Computed values

According to PBEsol at r²SCAN's lattice, a hydrogen interstitial defect neighboring hafnium incorporated on the aluminum sublattice in w-AlN (charge 0, Cs symmetry, local vibrational mode: the highest of 3, mainly a stretch of Hf-H) has a vibrational frequency in the harmonic approximation of 1816 cm-1.
According to rev-vdW-DF2, the band of the O-H stretch of weakly hydrogen-bonded OH bonded to Si (the higher in wavenumber of 2 such; one mode per cell) at the reacting site before the step O-HfI3* + NH3 → O-HfI2(NH2)* + HI (earlier: HfI4 binds at O-H and loses I as HI) on (101)-oriented alpha-cristobalite SiO2 with 4.9 Q3 Si-OH surface sites per nm² (lateral cell size 1.6 nm²) (remark: such values missed their lab check in r2SCAN+rVV10) has a vibrational frequency in the harmonic approximation of 3645 cm-1.
At the rev-vdW-DF2 level, the band of the symmetric N-C stretch of CH3 bonded to N (the lower in wavenumber of 2 such; one mode per cell) at the reacting site after the step SiMe2(NMe2)2 → SiMe2(NMe2)* + NMe2* on adsorbate-free (-111) face of monoclinic-phase HfO2 (lateral cell size 1.3 nm²) (remark: such values missed their lab check in r2SCAN+rVV10; the product may have lower forms) shows a vibrational frequency in the harmonic approximation of 914 cm-1.
According to DFT-r2SCAN, a gallium monovacancy neighboring sulfur incorporated on the nitrogen sublattice in alpha-GaN (charge -2, Cs symmetry, local vibrational mode: the highest of 4, mainly a stretch of Ga-S, in a phonon gap) (remark: its lab check passed, but had no case like this) has a vibrational frequency in the harmonic approximation of 404 cm-1 and a harmonic frequency with ³⁴S substituted for the defect's ³²S of 400 cm-1.
According to DFT-PBEsol, the band of the bend of GeH bonded to Ge and two Si (the lower in wavenumber of 2 such; one mode per cell) at the reacting site after the step O-H* + MoO2Cl2 → O-MoO2Cl* + HCl on Si0.5Ge0.5(100), with OH on each dimer's Si and H on its Ge, on alternate sides of the row (1.2 nm² cell) (remark: one random arrangement of the alloy; the product may have lower forms) has a vibrational frequency in the harmonic approximation of 519 cm-1.
According to r²SCAN+rVV10, the band of the symmetric Pt-C stretch of CH3 bonded to Pt (one mode per cell) at the reacting site after the step Pt(MeCp)Me3 → C9H15Pt* + H* (Pt(MeCp)Me3 dissociates at a C-H bond of the ring's methyl) on bare Ir(111) (1.0 nm² cell) (remark: such values missed their lab check in r2SCAN+rVV10; the product may have lower forms) has a vibrational frequency in the harmonic approximation of 570 cm-1 and a harmonic wavenumber ν̃ of the deuterated analogue (D instead of H) of 523 cm-1.
According to DFT-r2SCAN, Al on Si's site next to interstitial C in 4H-SiC (P63mc) (4H polytype, charge +3, Cs symmetry, local vibrational mode: the 2nd highest of 7 found about its light atoms, mostly of atoms other than the defect's C and Al) (remark: further local modes may be missing) has a vibrational frequency in the harmonic approximation of 1093 cm-1.
At the r²SCAN+rVV10 level, the band of the C-C stretch of CH bonded to two C and Pt (mixed with the bend of CH bonded to two C and Pt; the 2nd highest in wavenumber of 3 such; 2 modes per cell) at the reacting site after the step Pt(MeCp)Me3 → Pt(MeCp)Me2* + Me* on Ru(0001), with a quarter layer of O in hcp hollows (2×2) (lateral cell size 1.0 nm²) (remark: such values missed their lab check in r2SCAN+rVV10; the product may have lower forms) shows a harmonic band position averaged over modes with intensities as weights of 1361 cm-1 and a harmonic wavenumber ν̃ of the deuterated analogue (D instead of H) of 1330 cm-1.